First-principles data

the gas-phase dissociation CoF(OH) → CoF + OH by ωB97M-V//ωB97X-D3(BJ) (remark: not checked against measurements; a ground state's spin is unsure; spin-contaminated) => 0 K bond dissociation energy 4.21 eV